DFT results

compound & space group & system & method & remark & result \\
\hline
GaAlSe3 & Imma & - & optB88-vdW & - & density of states within about 0.2 eV of the Fermi level 0.243 states/eV per atom \\
trigonal GaInCu$_{2}$O$_{4}$ & P-3m1 & - & MACE-MPA-0 (machine-learned potential) & - & elastic constant C44 27.29 GPa \\
orthorhombic Au$_{2}$NbZr & Amm2 & - & PET-OMat-S (machine-learned potential) & without LO-TO splitting & highest zone-center phonon 173 cm-1 \\
rock-salt NaI & - & -4.5% uniaxial strain along [111] & GGA-PBEsol & doubtful & lowest optical phonon at the zone centre (negative if imaginary) 127.4 cm⁻¹ \\
trigonal AlIn$_{2}$N$_{3}$ & P3m1 & -1% biaxial strain in the (0001) plane & AM05 & - & calculated smallest direct gap 0.299 eV \\
WMoO6 & P4mm & +2% biaxial strain in the (001) plane & r²SCAN & - & energy relative to the unstrained cell 14.66 meV/atom; mean in-plane stress, positive in tension 8.598 GPa \\
VAl3N & Pm-3m & - & GGA-PBE & - & calculated band gap 0.00 eV \\
tetragonal W$_{2}$NbGe$_{3}$Si$_{3}$ & I4mm & - & PET-OMat-S (machine-learned potential) & - & elastic constant C44 141.9 GPa; Poisson's ratio (Hill average) 0.198; longitudinal speed of sound in a polycrystal 6.066 km/s; transverse speed of sound in a polycrystal 3.724 km/s; elastic Debye temperature 497.4 K \\
orthorhombic NbTa$_{5}$C$_{6}$ & Pmmm & +1.5% biaxial strain in the (001) plane & GGA-PBEsol & - & longest distance from Ta to its first shell of neighbours 2.255 Å; strain normal to the (001) plane -0.886 % \\
trigonal InNaBr$_{4}$ & P3m1 & - & r2SCAN+D4 & doubtful: the gap is so narrow that the bands may be inverted & electron effective mass 0.15 m_e \\
orthorhombic Zr$_{2}$Pb$_{2}$N$_{3}$F$_{3}$ & Pmmm & - & PET-MAD-S 1.6 (machine-learned potential) & - & volume 15.1 Å³/atom \\
tetragonal SrSiN$_{2}$ & P4/nmm & - & optB88-vdW & - & lowest optical phonon at the zone centre (negative if imaginary) 77.63 cm⁻¹ \\
trigonal Y$_{2}$LuLaO$_{6}$ & P3m1 & - & GGA-PBE & - & calculated band gap 3.96 eV \\
cubic Ag$_{2}$S & Pn-3m & - & PET-MAD-S 1.6 (machine-learned potential) & - & elastic constant C11 44.08 GPa; elastic constant C12 48.02 GPa; elastic constant C44 -2.68 GPa \\
tetragonal MoTiN & I4$_{1}$md & +2.4% uniaxial strain along [100] & GGA-PBEsol & - & lattice constant c 8.024 Å; density 7.313 g/cm³; mean distance to the nearest neighbour 2.035 Å; shortest distance from N to its first shell of neighbours 2.018 Å; longest distance from N to its first shell of neighbours 2.148 Å; mean transverse strain -0.676 % \\
tetragonal Al$_{10}$AgCuNb$_{2}$Ta$_{2}$ & I4/mmm & +3% biaxial strain in the (001) plane & GGA-PBE & doubtful: the average over energy may be far from the value at the Fermi level itself, and can even change the other way & density of states within about 0.4 eV of the Fermi level 0.621 states/eV per atom \\